Ru2Ir9Co (P4/mmm), +1.2% biaxial strain in the (001) plane by r²SCAN (remark: doubtful) -> largest spin moment on one atom 2.143 μB
monoclinic Y2ZnMnO6 (C2/m), opposite spins on successive (010) layers by HSE06 -> largest spin moment on one atom 2.920 μB
rhombohedral K2MnGeF6 (R-3), ε_biax = +1% in the (0001) plane by PBEsol -> largest spin moment on one atom 4.507 μB, energy relative to the unstrained cell 0.678 meV/atom, mean in-plane stress, positive in tension 0.948 GPa
SrLaFeSnO6 (Pc) by MS0 (remark: not the ground state) -> largest spin moment on one atom 4.143 μB
Rb2VF4 (I4/mmm), spins up-up-down by PBEsol+U -> largest spin moment on one atom 2.227 μB, energy relative to the parallel start -17.18 meV per V atom
trigonal Ta2WVS8 (P3m1) by mBEEF -> largest spin moment on one atom 1.196 μB
orthorhombic KNp2Te6 (Immm), ε_biax = +3% in the (001) plane by PBEsol (remark: doubtful: the k-mesh, or the interpolation on it, may be too coarse) -> largest spin moment on one atom 3.469 μB
tetragonal UNCl (P4/nmm), +3% uniaxial deformation along [001], cell otherwise fixed by HSE06 -> largest spin moment on one atom 1.579 μB